- In2V2O7(210) surface in Fd-3m: r²SCAN+U+rVV10 surface energy per unit area 1.34 J/m2
- orthorhombic zinc silicon nitride(120) surface in Pna21: r²SCAN surface energy per unit area 2.22 J/m2
- CuHg2BS4(100) surface in Pmn21: r²SCAN surface energy per unit area 0.19 J/m2
- Hf2ZnAl3 in R-3m, (11-23) surface: r²SCAN surface energy per unit area 1.93 J/m2
- Ca6ZrO8 in Fm-3m, (210) surface: r²SCAN surface energy per unit area 1.31 J/m2
- Zr4PdSi in P4/mcc, (221) surface: r²SCAN surface energy per unit area 1.97 J/m2
- Al(SO4)(OH) in C2/c, (100) surface plane: r²SCAN surface energy per unit area 0.46 J/m2
- CuNbO3(11-1) surface in C2/m: PBEsol surface energy per unit area 0.64 J/m2
- hcp Hf in P63/mmc, (0001) surface: r²SCAN surface energy per unit area 1.97 J/m2
- CaLaPd4Si4(102) surface in P4/mmm: r²SCAN surface energy per unit area 1.20 J/m2
- Cu5Si2(010) surface in Cmcm: r²SCAN surface energy per unit area 1.21 J/m2
- La5Ta2O12(10-1) surface in C2/m: r²SCAN surface energy per unit area 0.95 J/m2
- MnFeGa(102) surface in Pnma: r²SCAN surface energy per unit area 1.76 J/m2
- Ta3Nb2Ru(101) surface in C2/m: r²SCAN surface energy per unit area 2.58 J/m2
- Fe5Al3B2 in P4/mbm, (210) surface: r²SCAN surface energy per unit area 2.00 J/m2
- Ba2HgO3(10-14) surface in R-3m: r²SCAN surface energy per unit area 0.33 J/m2
- ZnAlSbTe(112) surface in Pmm2: r²SCAN surface energy per unit area 0.46 J/m2
- Pb5Bi3 in Amm2, (013) surface: r²SCAN+rVV10 (remark: perhaps lowered by a distortion) surface energy per unit area 0.48 J/m2
- HfSn15S32(11-20) surface in R-3m: r²SCAN surface energy per unit area 0.43 J/m2
- Cd2InBi5 in C2/m, (10-1) surface: r²SCAN+rVV10 (remark: perhaps lowered by a distortion) surface energy per unit area 0.35 J/m2
- Ca4CrN4(010) surface in Pnma, without spin polarization: r²SCAN surface energy per unit area 0.83 J/m2
- Na6PdSn2(10-11) surface in R-3m: r²SCAN surface energy per unit area 0.31 J/m2
- NbP (niobium monophosphide) in P-6m2, (10-10) surface plane: r²SCAN+rVV10 surface energy per unit area 2.71 J/m2
- ZrTe5 (zirconium pentatelluride) in Cmcm, (041) surface plane: r²SCAN+rVV10 surface energy per unit area 0.23 J/m2